Calculated properties

When an S vacancy near the interface of amorphous Al2O3 on single-layer MoS2 (1.5 Å into monolayer MoS2 from interface 1, site bonded to 3 Mo) is calculated with HSE06+D3(BJ) (remark: one site in one model; a broken-symmetry spin state; this method missed its lab check), the vertical -1 → -2 transition level above the valence band maximum of monolayer MoS2 is 2.31 eV, the energy gained by relaxing the defect in charge state -2 from the geometry of charge state -1 is 0.26 eV, the vertical -2 → -1 transition level above the valence band maximum of monolayer MoS2 is 1.92 eV, the energy gained by relaxing the defect in charge state -1 from the geometry of charge state -2 is 0.13 eV and the configuration-coordinate difference ΔQ between the -1 and -2 charge states is 1.3 amu^½ Å.